DFT results

[r2SCAN+rVV10] MgRu2O8 (P1), (112) surface, ending in half a plane of O over O, from the bulk band edges: E_vac − E_CBM = 6.35 eV
[r2SCAN] Co2Si3 (102) surface (P-4c2, tetragonal), Si termination above Si and Si and, on the other side, Si termination above Si and Co2Si: average surface formation energy = 1.19 J/m², mean direction-averaged surface stress (tensile positive) = 3.0 N/m
[r2SCAN+rVV10] Ta2NiS4 (P-3m1, trigonal): D(E_F) with spin-orbit interaction = 0.20 per eV per atom, cohesive energy E_c including the spin-orbit interaction = 5.74 eV per atom
[r2SCAN] CaMn2As2 (P-3m1), neutral Ca vacancy, Ca-rich: formation energy without structural relaxation = 3.62 eV, change in total magnetic moment = 0.0 Bohr magnetons
[HSE06] hafnium orthosilicate (I41/amd, tetragonal), vacancy–H defect pair (V_Si–H_i) (remark: the host may rearrange around v_Si–H_i(+1); v_Si(0) can rearrange into a lower defect; v_Si can rearrange into a lower defect): association energy for (V_Si-H_i)⁺ from V_Si⁰ + H_i⁺ (positive = bound) = 2.60 eV
[r2SCAN] CaMg5As4 (10-10) surface (P-3m1, trigonal), a half layer of Mg2As2 termination above a half layer of Mg2As2 and CaMg: surface relaxation Δz of the outer Mg atoms (relative to the slab center, outward positive) = -0.43 Å, surface relaxation Δz of the outer As atoms (relative to the slab center, outward positive) = -0.34 Å
[r2SCAN] Ti3Ta3Si4 (113) surface (Amm2, orthorhombic), Ta termination above Ti: work function = 4.06 eV
[r2SCAN] orthorhombic barium metasilicate, small hole polaron: E_ST = 0.98 eV, E_t − E_v = 2.52 eV, lattice distortion energy = 1.54 eV
[r2SCAN] YRh3Si2 (010) surface (Imma, orthorhombic), YRh termination above Si: work function = 4.00 eV
[r2SCAN with HSE06 band edges] cubic indium zinc sulfide, Li replacing Zn (LiZn): (−/3+) thermodynamic transition level above the valence band edge = 0.52 eV, (−/3+) thermodynamic transition level below the conduction band edge = 1.84 eV
[r2SCAN+U] Ag2VF6 (001) surface (P42/mnm, tetragonal), Ag termination above 2 F, from the bulk band edges: ionization energy = 5.90 eV
[r2SCAN] Nb7B4C4 (001) surface (Immm, orthorhombic), NbC termination above NbC and Nb: surface relaxation Δz of the outer C atoms (relative to the slab center, outward positive) = -0.01 Å, surface relaxation Δz of the outer Nb atoms (relative to the slab center, outward positive) = -0.11 Å
[r2SCAN] Zr3ON (10-11) surface (R-3, rhombohedral), Zr termination above O: mean in-plane tensile surface stress = 0.9 N/m
[r2SCAN] Zn3Mn3O8 (001) surface (C2/m, monoclinic), Mn termination above Zn and, on the other side, Zn termination above O: average surface formation energy = 1.41 J/m², mean direction-averaged surface stress (tensile positive) = -1.2 N/m
[r2SCAN+rVV10 with HSE06 band edges] BaSnS3 (Pnma, orthorhombic), Ba-on-Sn antisite defect (BaSn) (remark: further charges may be stable): 0–0 transition energy for hole capture starting from charge state -2 = 1.00 eV, reorganisation energy λ for hole capture by a centre of charge -2 = 0.33 eV, mean phonon energy of the q → q + 1 hole-capture transition with q = -2 = 17 meV, lower limit of the Huang-Rhys parameter for hole capture at q = -2 = 19.6, ΔE_b (classical, nonradiative hole capture, q = -2) = 0.35 eV, photoluminescence peak energy for radiative recombination of a valence-band hole with the defect in charge state -2 = 0.68 eV
[r2SCAN] Heusler Co2TiSi (110) surface, Co2TiSi termination above Co2TiSi: work function = 4.37 eV
[HSE06] antiferrodistortive strontium titanium oxide, Sr-site vacancy (VSr) (remark: sensitive to the host's soft mode; the perfect host can distort, which the reference lacks): metastable (2−/−) thermodynamic transition level above the valence band edge = 0.30 eV, metastable (2−/−) thermodynamic transition level below the conduction band edge = 3.08 eV
[HSE06] scheelite-type SrMoO4 (I41/a), interstitial Mo: (4+/5+) thermodynamic transition level above the valence band edge = 0.56 eV, (4+/5+) thermodynamic transition level below the conduction band edge = 4.69 eV, (3+/4+) thermodynamic transition level above the valence band edge = 1.04 eV, (3+/4+) thermodynamic transition level below the conduction band edge = 4.20 eV, (2+/3+) thermodynamic transition level above the valence band edge = 2.25 eV, (2+/3+) thermodynamic transition level below the conduction band edge = 2.99 eV
[PBE0] zirconium orthosilicate (I41/amd, tetragonal), Al–La defect pair (AlSi–LaZr) (remark: the host may rearrange around Al_Si–La_Zr(+1)): association energy for (Al_Si-La_Zr)⁺ from Al_Si⁺ + La_Zr⁰ (positive = bound) = 0.64 eV
[r2SCAN] Sr3In(BO3)3 (31-42) surface (R-3, rhombohedral), SrO (out of Sr3B3O5) termination above O, O, Sr2B3O4 (out of Sr3B3O5) and 2 O: surface energy σ = 1.17 J/m²
[r2SCAN] YbRu3B2 (P6/mmm), (10-10) surface, ending in B over 2 Ru and, on the other side, ending in YbRu over B: average surface formation energy = 2.25 J/m², mean direction-averaged surface stress (tensile positive) = 0.2 N/m
[r2SCAN with HSE06 band edges] aluminium tantalate (Pbcn, orthorhombic), Al-site vacancy (VAl): unpaired electron count at charge +3 = 0.00, unpaired electron count at charge 0 = 1, unpaired electron count at charge -1 = 0.00, unpaired electron count at charge -3 = 0.00
[r2SCAN with HSE06 band edges] CuAu-ordered copper aluminum sulfide, Cu self-interstitial (Cu_i), optimal growth conditions for forming the defect: formation energy at the VBM for charge state +1 = 0.68 eV, formation energy at the VBM for charge state -1 = 5.23 eV
[r2SCAN+rVV10] HfGeSe4 (Cmc21, orthorhombic): 1L electron affinity = 3.96 eV, layer thickness between outermost atomic planes = 6.92 Å, monolayer strain on release from the crystal = -0.3 %, bulk layer spacing d = 7.56 Å, shortest interlayer contact = 3.60 Å
[r2SCAN] Ag4TeSe5 (I4/m), (101) surface, ending in Se over Ag and Se: work function = 5.23 eV
[r2SCAN with HSE06 band edges] 2H-CuScO2 (P63/mmc), interstitial Sc, in the growth that favours it most (remark: further charges may be stable): formation energy at the VBM for charge state -3 = 16.38 eV
[r2SCAN] caesium chromate (101) surface (Pnma, orthorhombic), 2 O termination above Cs, from the bulk band edges: ionization energy = 6.10 eV
[HSE06] NaAgF4 (I4/mcm), (001) surface, ending in half a plane of Ag over 2 F, from the bulk band edges: E_vac − E_CBM = 6.90 eV
[HSE06] BN (F-43m), Mg on B's site next to a vacancy of N (remark: another spin is within 0.1 eV): total magnetization for charge state q = -2 = 0 Bohr magnetons
[r2SCAN] SrSbF5 (010) surface (Pbcm, orthorhombic), 2 F termination above Sb: position of filled surface states above the valence band edge = 0.10 eV, mean in-plane tensile surface stress = 0.2 N/m
[r2SCAN] Sr2Ir5B4 (001) surface (Fmmm, orthorhombic), a half layer of Ir termination above Sr: surface relaxation Δz of the outer Ir atoms (relative to the slab center, outward positive) = -0.14 Å
[r2SCAN+rVV10] Sb2AsS2 (10-1) surface (C2/m, monoclinic), S termination above Sb: mean in-plane tensile surface stress = 0.9 N/m